First-principles data

- clean amorphous Al2O3 surface, reaction Al(CH3COO)2* + CH3COOH(g) → Al(CH3COO)3* + H* (on O) at a top Al atom (originally bonded to 3 O), 1.11 nm² surface cell: ωB97M-V//r2SCAN+rVV10 (remark: not checked against measurements; one patch of a glass that a learned potential made) reaction energy for uptake of the ligand -1.61 eV
- the reaction Rh(EtCp)(chd)* → Rh(EtCp)* + chd* on Rh(111), chd: 1,3-cyclohexadiene: harmonic transition-state theory on RPBE//rev-vdW-DF2 (remark: a much lower path may exist; DFT didn't follow the whole path; the reactant is unbound in this method, so this means little) base-10 logarithm of the forward reaction rate constant in s⁻¹ at 200 °C -15.9, base-10 logarithm of the forward reaction rate constant in s⁻¹ at 300 °C -10.9, base-10 logarithm of the forward reaction rate constant in s⁻¹ at 400 °C -7.3
- Si (Fd-3m), Si_i at the 90° Shockley partial, Burgers vector 1/6⟨112⟩, line along ⟨110⟩, glide plane (111), core structure: glide set, with the double-period reconstruction, one defect per 15.4 Å of line: HSE06 on r2SCAN geometries (remark: the same calculation in r2SCAN missed its lab check) binding energy to the dislocation (positive = attractive) for a mid-gap Fermi level, charge state 0 at the core and +2 in the bulk 2.00 eV, Eb to the dislocation (q = +1, Eb > 0 attractive) 2.08 eV, Eb to the dislocation (q = 0, Eb > 0 attractive) 2.30 eV, Eb to the dislocation (q = -1, Eb > 0 attractive) 2.47 eV
- free-standing 1T-PtS2 ML with OH in place of one S atom: dielectric-dependent range-separated hybrid r2SCAN (remark: such values missed their lab check) E(0/+) - E_VBM 1.63 eV, E_CBM - E(0/+) 1.53 eV, (+1/0) charge transition level relative to the vacuum level -5.63 eV, E(-/0) - E_VBM 2.47 eV, E_CBM - E(-/0) 0.69 eV, (0/-1) charge transition level relative to the vacuum level -4.80 eV
- amorphous In-Ga-Zn oxide (In:Ga:Zn = 5:1:3), Zn atom (neighbours O at 1.97, 2.04, 2.06 and 2.25 Å; H at 1.66 Å; nearest metal Zn at 2.98 Å; 1.66 Å from the defect) at interstitial H (charge -1; as H on metal; nearest metals Zn at 1.7 Å, Ga at 1.7 Å, Zn at 2.8 Å, Zn at 2.9 Å and Ga at 3.1 Å): r2SCAN (remark: such values missed their lab check; a learned potential made the glass; usually not the lowest form at this charge; includes a lasting rearrangement of the glass) C_Q(⁶⁷Zn) -13.6 MHz, asymmetry parameter η of the electric field gradient tensor 0.70
- amorphous Ga-Zn oxide (Ga:Zn = 2:1), Zn atom (bonded to 5 O; 3.44 Å from the defect) at an O vacancy holding one H (charge -1; as H on metal; the missing O was bonded to 3 Ga; nearest metals Ga at 1.8 Å, Ga at 2.4 Å, Ga at 2.5 Å, Ga at 2.6 Å and Zn at 3.0 Å): r2SCAN (remark: not checked against measurements; a learned potential made the glass; metals trap two of the electrons, and in HSE06 such forms are almost never as stable as charge +1; without the cell's charged background, about 0.2 eV higher per unit of positive charge; with the core hole its sign may differ) initial-state contribution to the Zn 1s binding energy shift from the average over Zn atoms in the defect-free film -0.32 eV, initial-state ΔBE(Zn 1s) vs. the same atom without the defect -0.13 eV
- the (11-21)[1-100] symmetric tilt grain boundary in hcp Hf: r2SCAN (remark: not checked against measurements) work of separation from the relaxed surface energies of the pristine crystal 3.79 J/m², work of separation of the perfect crystal along the grain boundary planes 4.21 J/m²
- LaPt (Cmcm): r2SCAN (remark: not checked against measurements) electron-phonon coupling strength λ 0.463, λtr (∥ a) 0.452, transport e-ph coupling strength in the b direction, λtr,b 0.454, λtr,c 0.434, logarithmic average phonon frequency ω_log 8.33 meV
- α-Ge, F–C defect pair (F_{i}–C_{Ge}), at the measured lattice, charge -1, atom: Ge with 1 F at 2.11 Å, 1 C at 2.13 Å and 3 Ge at 2.51 to 2.55 Å, 2.1 Å from the defect: r2SCAN ground-state Bader charge of Ge 0.61 e, Ge Bader charge variation ΔQ with respect to the perfect lattice 0.61 e
- adlayer of ZrCp on Si-terminated ZrSi2(021) (axes c < a < b), surface cell area 1.53 nm²: optB88-vdW//rev-vdW-DF2 (remark: not checked against measurements) E_f per adsorbate at 0.7 nm⁻² (average, referenced to Zr(s), CH4(g) and H2(g)) 2.77 eV, E_f per adsorbate at 1.3 nm⁻² (average, referenced to Zr(s), CH4(g) and H2(g)) 2.78 eV, E_f per adsorbate at 2.0 nm⁻² (average, referenced to Zr(s), CH4(g) and H2(g)) 2.86 eV, E_f per adsorbate at 2.6 nm⁻² (average, referenced to Zr(s), CH4(g) and H2(g)) 3.04 eV, E_f per adsorbate at 3.3 nm⁻² (average, referenced to Zr(s), CH4(g) and H2(g)) 3.31 eV, E_f per adsorbate at 3.9 nm⁻² (average, referenced to Zr(s), CH4(g) and H2(g)) 3.53 eV
- Si2N2O/Si(001), Si dangling bond (backed by three Si, a centre of the Pb family) near the interface, 0.8 Å into the Si from interface 1, total charge 0, reaction: Si-H + H′2 → Si-H′ + HH′: r2SCAN+rVV10 (remark: one path at one site in one model; the same calculation in HSE06 missed its lab check) forward reaction barrier 2.37 eV, reverse barrier 2.47 eV, ΔE_rxn -0.10 eV
- native oxide of molybdenum, modeled as amorphous MoO3 with 4.1 OH per nm², reaction Hf(NO3)4 → Hf(NO3)3* + NO3*, 1.46 nm² supercell: ωB97M-V//r2SCAN+rVV10 (remark: not checked against measurements; one patch of a glass that a learned potential made) ΔE_rxn (separated reactants → adsorbed products) 0.24 eV
- PH3 on the bare (001) surface of TiSi2 in the C54 structure, molecularly adsorbed at 0.64 per nm²: RPBE (remark: the thin slab distorts; the surface is metastable, as it has a lower form; at best metastable, as a reacted form is lower in r2SCAN+rVV10) shortest bond from adsorbate P to surface Ti 2.63 angstrom
- Sr4Bi3 (I-43d), r2SCAN lattice parameters and atomic positions: r2SCAN (remark: without dispersion, so weakly bound layers or chains may lie too far apart) ballistic conductance per unit area across the (001) plane 0.185 ×10¹⁵ S/m², ballistic conductance per unit area across the (110) plane 0.179 ×10¹⁵ S/m², ballistic conductance per unit area across the (111) plane 0.179 ×10¹⁵ S/m²
- low-density a-InGaZnO4 (ρ = 5.24 g/cm³), Zn atom (bonded to 4 O at 1.96 to 2.01 Å), sample 7, generated by quenching, no defect introduced: r2SCAN (remark: such values missed their lab check; a learned potential made the glass; the sign means little, as η is near 1) C_Q(⁶⁷Zn) 15.6 MHz, asymmetry parameter η of the electric field gradient tensor 0.98
- zinc-blende InP, Ga replacing P (Ga_{P}), total spin moment of 2 μB in the 0 charge state and 1 μB in the -1 charge state: HISS (remark: the spin is unsure) mass-weighted atomic displacement between the relaxed 0 and -1 charge states 3.05 amu^½ Å, largest single-atom relaxation between charge states 0 and -1 0.13 angstrom
- gas-phase dissociative electron attachment e⁻ + Ta(NtBu)(OH) → Ta(NtBu) + OH⁻: PBE0-D3(BJ)//ωB97X-D3(BJ) (remark: not checked against measurements) thermodynamic threshold (T = 0 K) 3.52 eV
- NbO (Pm-3m), r2SCAN structure: HSE06 + Boltzmann transport with a constant relaxation time (remark: the same calculation in r2SCAN missed its lab check on Hall coefficients for a constant mean free path; the mean Hall coefficient's sign depends on the scattering that is assumed) ordinary Hall coefficient R0 in the weak-field limit at 295 K (negative for electron-like carriers) 1.25 ×10⁻¹⁰ m³/C
- an extra K atom in amorphous Si2N2O, charge +1, mean over cells: HSE06 on r2SCAN geometries (remark: not checked against measurements; a learned potential made the glass; the guest binds to a flaw of the glass in some cells) Em for migration 10 Å away from the lowest-energy site 5.07 eV
- ZrBe5 (P6/mmm), r2SCAN lattice parameters and atomic positions: LAK + Boltzmann transport with a constant mean free path (remark: not checked against measurements) transverse orbital magnetoresistance ratio averaged over three axes for field times mean free path of 100 T nm 1.8 %, transverse orbital magnetoresistance ratio averaged over three axes for field times mean free path of 1000 T nm 74 %, orbital LMR at B × MFP = 100 T nm (mean of three axes) 0.47 %, orbital LMR at B × MFP = 1000 T nm (mean of three axes) 6.5 %
- C6H6/Ni(111): optB88-vdW//rev-vdW-DF2 (remark: the same calculation in rev-vdW-DF2 missed its lab check on binding energies) harmonic Gibbs free energy of adsorption at 10 Pa and 200 °C -0.41 eV, harmonic Gibbs free energy of adsorption at 10 Pa and 300 °C -0.15 eV, harmonic Gibbs free energy of adsorption at 10 Pa and 400 °C 0.11 eV
- monoclinic P21/c Hf0.5Zr0.5O2 with 3.12% Si substitution on the cation sublattice and 1.56% uncompensated vacancies on the O sublattice, zero stress, one Zr16Hf15SiO63 special quasirandom structure (SQS): r2SCAN+rVV10 average Bader charge per Si atom 3.29 e, average Bader charge per Hf atom 2.72 e, average Bader charge per Zr atom 2.61 e, average Bader charge per O atom -1.36 e
- NH adlayer on the Si-terminated IrSi(011) surface (axes b < a < c), surface cell area 1.57 nm²: RPBE//rev-vdW-DF2 (remark: not checked against measurements; the surface itself rearranges; the thin slab's top layer has slid) average formation energy per adsorbate at a coverage of 13.3 nm⁻², relative to gas-phase NH3 and H2 0.92 eV
- Ga2O3 (amorphous), O atom (bonded to 3 Ga; 3.11 Å from the defect) at an O vacancy holding one H (charge +1; as H on metal; the missing O was bonded to 3 Ga; nearest metals Ga at 1.8 Å, Ga at 1.8 Å, Ga at 2.6 Å, Ga at 3.1 Å and Ga at 3.4 Å): r2SCAN (remark: not checked against measurements; a learned potential made the glass; without the cell's charged background, about 0.2 eV higher per unit of positive charge; with the core hole its sign may differ) initial-state contribution to the O 1s binding energy shift from the average over O atoms in the defect-free film 0.20 eV, initial-state ΔBE(O 1s) vs. the same atom without the defect 0.07 eV
- the gas-phase reaction Se(OEt)2 + H2O → Se(OH)(OEt) + EtOH: PBE0-D3(BJ) (remark: not checked against measurements; the barrier from the reactants' complex may be much higher) ΔH^‡ at 298 K for one step, referenced to isolated reactants 111.2 kJ/mol, entropic term ΔS‡ of the one-step barrier at 298 K and 1 bar, measured from separated reactants -156 J/(mol K)
- amorphous oxide with a metal composition of In:Ga:Zn = 1:1:2, Zn atom (bonded to 4 O at 1.94 to 2.02 Å) (the lower in coupling of 2 such), sample 1, generated by quenching, no defect introduced: HSE06 on r2SCAN geometries (remark: such values missed their lab check; a learned potential made the glass) C_Q(⁶⁷Zn) -11.2 MHz
- bixbyite-phase Y2O3(111) after hydroxylation, with 3.1 OH/nm² in bridging positions, surface O atom (bonded to H and 3 Y; level with the surface's top heavy atom; one of 3 alike): r2SCAN on r2SCAN+rVV10 geometries ground-state Bader charge of O -1.41 e, net Bader charge of the core-ionized oxygen atom, core-hole charge included -0.84 e
- bare rutile SnO2(110), ordered monolayer of the thiol C8H18S (R-SH → RS* + H*, R = octyl, H* on a surface anion): optB88-vdW on rev-vdW-DF2 geometries (remark: not checked against measurements; sensitive to the slab's thickness; a small difference, which magnifies errors; at one density or more, the slab's gap closes, so charge may pass between its sides) ΔE_rxn per additional molecule for a coverage change from 3.11 to 4.66 nm⁻² (exothermic if negative) -1.0 eV
- romarchite (SnO), interstitial B (B_{i}), using elemental reference phases for the atomic chemical potentials: HSE06 (remark: an unsure finite-size correction; a lower state may be missing; not checked against measurements) formation energy with the Fermi level at midgap 1.42 eV, preferred defect charge q with the electron chemical potential at mid-gap 1 e, formation energy in the +1 charge state with the Fermi level at the valence band maximum 1.25 eV
- gas-phase reaction NbF4(OiPr) → NbF4 + OiPr: a collision-limit estimate on CCSD(T)//PBE0-D3(BJ) (remark: not checked against measurements) log10 of the upper limit to the high-pressure-limit rate constant (s⁻¹) at 200 °C -25.5, log10 of the upper limit to the high-pressure-limit rate constant (s⁻¹) at 300 °C -17.7, log10 of the upper limit to the high-pressure-limit rate constant (s⁻¹) at 400 °C -12.2
- amorphous oxide with a metal composition of In:Ga:Zn = 1:1:4, O atom (bonded to 1 In and 3 Zn at 1.94 to 2.18 Å), sample 3, generated by quenching, no defect introduced: LAK on r2SCAN geometries (remark: such values missed their lab check; a learned potential made the glass) ¹⁷O C_Q 2.17 MHz
- ZrSiO4 (I41/amd), vacancy of Zr, charge -4, atom: Zr with 8 O at 1.97 to 2.45 Å, 3.5 Å from the defect: r2SCAN ground-state Bader charge of Zr 2.72 e, Zr Bader charge variation ΔQ with respect to the perfect lattice -0.03 e